Simulation summary

At the HSE06@PBE level, an ultrathin sheet of CdI2-type SnSe2 (1-layer slab) shows a theoretical band gap of 1.44 eV. As measured, bulk SnSe2 (CdI2 type (C6), P-3m1) has a band gap of 1.0 eV (indirect).
According to HSE06@PBE, an ultrathin sheet of BiSbI6 (R3) (N = 2 layers) has a theoretical band gap of 2.84 eV.